Computed values

amorphous HfO2 between W(110) electrodes, model's only Hf atom bonded to four O and two W in the amorphous HfO2 in a stack
functional: PBEsol on r2SCAN geometries
remark: atoms' shifts narrowly missed their lab check; one small model of the interface; the stack has a lower, rebuilt form; the shift's zero is unsure by a few tenths of an eV; the frozen core made Hf's shifts 21% too large in test molecules
initial-state Hf 4f binding-energy shift (relative to the mean line 3 to 5.5 Å from the metal in the amorphous HfO2): -0.65 eV